At the LDA level, Fe substituting for Mo in MoNi$_{2}$Si$_{3}$ (Pmc2$_{1}$, No. 26) (substituted fraction x = 1/4) shows a DOS within ~0.4 eV of E$_{F}$ of 0.347 states/eV per atom, a DOS spin polarization near E$_{F}$ of 3.60 %, a net spin magnetic moment per cell of 1.081 μ_B and a maximum site-projected spin moment of 0.868 μ_B.
According to r2SCAN+rVV10, a neutral vacant Co site in TiCo$_{4}$Pt (F$\bar{4}$3m, No. 216) (24-atom supercell) (remark: doubtful) has a DOS within ~0.4 eV of E$_{F}$ of 0.956 states/eV per atom, a DOS spin polarization near E$_{F}$ of -51.90 %, a net spin magnetic moment per cell of 23.8 μ_B and a maximum site-projected spin moment of 1.887 μ_B.
At the r2SCAN level, Hg substituting for In in Ti$_{6}$MnIn$_{2}$ (P$\bar{6}$2m, No. 189) (substituted fraction x = 1/6) shows a DOS within ~0.4 eV of E$_{F}$ of 1.066 states/eV per atom.
At the r2SCAN level, a neutral vacant B site (6-fold site) in IrB$_{3}$ (P$\bar{6}$m2, No. 187) (72-atom supercell) shows a DOS within ~0.4 eV of E$_{F}$ of 0.384 states/eV per atom.
At the N12 level, YAgAl2 (C2/m) shows a DOS within ~0.4 eV of E$_{F}$ of 0.517 states/eV per atom.
At the HSE06 level, a neutral vacant Ba site in Ba$_{2}$AgAuAs$_{2}$ (P$\bar{6}$m2, No. 187) (24-atom supercell) shows a DOS within ~0.4 eV of E$_{F}$ of 0.254 states/eV per atom.
According to SOGGA, a neutral Ru vacancy in Ru2PtAl3 (Cmmm) (24-atom cell) has a DOS within ~0.4 eV of E$_{F}$ of 0.325 states/eV per atom.
According to r2SCAN, Sb substituting for Bi in Pt$_{5}$InBi (P4/mmm, No. 123) (substituted fraction x = 1/4) has a DOS within ~0.4 eV of E$_{F}$ of 0.321 states/eV per atom.
According to PBEsol, Nb4MnRuIr6 (C2/m) (remark: doubtful: it relaxed to a cell whose proportions differ from the given one's by over 8%) has a DOS within ~0.4 eV of E$_{F}$ of 0.611 states/eV per atom, a DOS spin polarization near E$_{F}$ of -10.77 %, a highest Gamma-point phonon wavenumber of the calculated cell of 245.0 1/cm, a maximum site-projected spin moment of 1.413 μ_B and a mixing energy relative to Nb$_{2}$RuIr$_{3}$ and Nb$_{2}$MnIr$_{3}$ in the Cmmm structure of 1.559 meV atom⁻¹.
According to r2SCAN+SOC, Pd5Ge (C2/m) has a DOS within ~0.4 eV of E$_{F}$ of 0.640 states/eV per atom.
At the HSE06 level, Zr substituting for Y in YScIr (P31m, No. 157) (substituted fraction x = 1/9) shows a DOS within ~0.4 eV of E$_{F}$ of 0.810 states/eV per atom.
At the r2SCAN level, Fe substituting for Co (site 3 of 5) in Ir$_{2}$Rh$_{3}$Co$_{5}$ (P3m1, No. 156) (Fe doping level: 20%) shows a DOS within ~0.4 eV of E$_{F}$ of 0.987 states/eV per atom, a DOS spin polarization near E$_{F}$ of -14.75 %, a net spin magnetic moment per cell of 11.9 μ_B and a maximum site-projected spin moment of 3.123 μ_B.
According to PBEsol, La$_{2}$Pt$_{3}$NiGa$_{4}$ (P$\bar{4}$m2, No. 115) has a DOS within ~0.4 eV of E$_{F}$ of 0.696 states/eV per atom.
At the HSEsol level, a neutral vacant Ge site (site 1 of 4) in Sn$_{3}$Ge$_{4}$Si$_{5}$ (P1, No. 1) (24-atom supercell) shows a DOS within ~0.4 eV of E$_{F}$ of 0.140 states/eV per atom.
At the PBEsol level, a neutral vacant Rh site in RhPtCu$_{2}$ (P4/mmm, No. 123) (32-atom supercell) shows a DOS within ~0.4 eV of E$_{F}$ of 1.315 states/eV per atom.
At the r2SCAN level, a neutral vacant Ca site in Ca$_{2}$ScAg$_{3}$ (P4/mmm, No. 123) (24-atom supercell) shows a DOS within ~0.4 eV of E$_{F}$ of 0.684 states/eV per atom.